Calculated properties

crystal; space group; theory; result
MgNi3B4O10; P1; r2SCAN+U; "maximum longitudinal piezoelectric constant e_33 0.15 C/m²; highest longitudinal piezoelectric charge constant 0.9 pC/N; largest shear component of the piezoelectric tensor d_ij 2.1 pC/N; piezoelectric d coefficient for hydrostatic loading 0.2 pC/N; maximum effective transverse piezoelectric coefficient e31,f 0.18 C/m²"
wurtz-stannite Cu2MgSiSe4; -; DFT-r2SCAN; "maximum longitudinal piezoelectric constant e_33 0.23 C/m²; highest longitudinal piezoelectric charge constant 3.0 pC/N; maximum longitudinal piezoelectric voltage coefficient 35.7 mV m/N; largest shear component of the piezoelectric tensor d_ij 4.1 pC/N; piezoelectric d coefficient for hydrostatic loading 0.2 pC/N; maximum thickness-mode coupling k_t² for longitudinal bulk acoustic waves 0.5 %"
AgMgGaSe3; I-42d; r2SCAN+rVV10; "maximum longitudinal piezoelectric constant e_33 0.20 C/m²; highest longitudinal piezoelectric charge constant 4.2 pC/N; maximum longitudinal piezoelectric voltage coefficient 54.2 mV m/N; largest shear component of the piezoelectric tensor d_ij 8.8 pC/N; piezoelectric d coefficient for hydrostatic loading 0.0 pC/N; maximum thickness-mode coupling k_t² for longitudinal bulk acoustic waves 0.6 %"
Sm3AlS6; Cmc21; DFT-r2SCAN; "maximum longitudinal piezoelectric constant e_33 0.08 C/m²; highest longitudinal piezoelectric charge constant 1.5 pC/N; maximum longitudinal piezoelectric voltage coefficient 12.9 mV m/N; largest shear component of the piezoelectric tensor d_ij 3.7 pC/N; piezoelectric d coefficient for hydrostatic loading 1.3 pC/N; maximum thickness-mode coupling k_t² for longitudinal bulk acoustic waves 0.1 %"
CdNiP2O7; C2; r2SCAN+U; "maximum longitudinal piezoelectric constant e_33 0.50 C/m²; highest longitudinal piezoelectric charge constant 7.3 pC/N; largest shear component of the piezoelectric tensor d_ij 20.0 pC/N; piezoelectric d coefficient for hydrostatic loading 1.6 pC/N; lowest principal piezoelectric d coefficient (E ∥ polar axis) -1.09 pC/N; maximum effective transverse piezoelectric coefficient e31,f 1.34 C/m²"
Pb3CrO6; Cmc21; DFT-r2SCAN; "maximum longitudinal piezoelectric constant e_33 0.44 C/m²; maximum effective transverse piezoelectric coefficient e31,f 1.04 C/m²; piezoelectric d coefficient for hydrostatic loading 0.135 pC/N; lowest principal piezoelectric d coefficient (E ∥ polar axis) -2.0 pC/N"
Sr2FeAl3O8; P21; DFT-r2SCAN; "maximum longitudinal piezoelectric constant e_33 1.03 C/m²; highest longitudinal piezoelectric charge constant 10.8 pC/N; largest shear component of the piezoelectric tensor d_ij 11.82 pC/N; piezoelectric d coefficient for hydrostatic loading 7.2 pC/N; lowest principal piezoelectric d coefficient (E ∥ polar axis) -4.6 pC/N; maximum effective transverse piezoelectric coefficient e31,f 0.48 C/m²"
Zr3SiO8; I-42m; DFT-r2SCAN; "maximum longitudinal piezoelectric constant e_33 2.62 C/m²; maximum longitudinal piezoelectric voltage coefficient 208.5 mV m/N; piezoelectric d coefficient for hydrostatic loading 0.0 pC/N; maximum thickness-mode coupling k_t² for longitudinal bulk acoustic waves 11.6 %; max. thickness-shear k² 85.5 %; maximum effective transverse piezoelectric coefficient e31,f 9.99 C/m²"